At the r2SCAN level, S on C's site near the interface of SiO2 on the polar faces of 4H-SiC (1.2 Å into the 4H-SiC from interface 1, the Si face, (0001), of 4H-SiC against SiO2, at a site bonded to 4 Si) (remark: one site in one model; shallow levels aren't counted) shows a q(EF = E_VBM), 4H-SiC of 2 e and a lowest-formation-energy charge state at the 4H-SiC conduction band minimum of 0.00 e.